According to transition-state theory on rev-vdW-DF2//r2SCAN+rVV10, tricarbonyl(cycloheptatriene)molybdenum adsorbed on a full inhibitor layer of butanethiol (bound by BuSH → C4H9S* + ½ H2; 5.6 per nm²) on bare TiN(100) surface (supercell area 1.78 nm², p_gas = 10 Pa) (remark: not checked against measurements; its electronic state is in doubt; the reference layer relaxed to a lower form; with estimated vibrations) has a common logarithm of the fraction of sites occupied by the intact molecule at equilibrium at 250 °C, disregarding reactions of -11.2.